DFT results

1. symmetric tilt grain boundary in hcp Ru with tilt axis [1-210] and grain boundary plane (40-41): r²SCAN min. Ru-Ru interatomic distance, d_min 2.44 Å
2. pristine RuAl(110), surface Ru atom (bonded to 6 Al and 4 Ru, and to Cl and Nb of the adsorbate; 0.2 Å above the adsorbate-free surface's top heavy atom) beside reacted NbCl5 (split into Cl3Nb (on Al and Ru) and 2 × Cl (on Al and Ru)), coverage 1.00 per nm²: r2SCAN+rVV10 (remark: other products may be lower) minimum bond distance r_min(Ru–Al) 2.55 Å, d_max(Ru–Al) 2.75 Å, shortest Ru–Ru bond length 2.96 Å, longest Ru–Ru bond length 3.12 Å, length of the Ru-Cl bond to the adsorbed species 2.43 Å, length of the Ru-Nb bond to the adsorbed species 2.78 Å
3. clean Si(001)-2×1, band of the bend of GeH bonded to three Si (2 modes per cell) at the reacting site after the step SiH3CH3(g) → SiH2CH3* + H* (at neighbouring atoms of two dimers in one row (bare Ge and bare Ge)), 2.4 nm² cell: GGA-PBEsol (remark: the product may have lower forms) intensity-weighted centroid of the harmonic frequencies 542 cm⁻¹
4. gaseous VO(OMe)3: PBE0-D3(BJ) μ 0.50 D, HOMO level -7.92 eV, calculated HOMO–LUMO gap 6.22 eV, zero-point vibrational energy (ZPVE) 340.2 kJ mol⁻¹, S⦵(298 K) 445 J/(mol K), harmonic wavenumber of the strongest infrared band 1143 cm⁻¹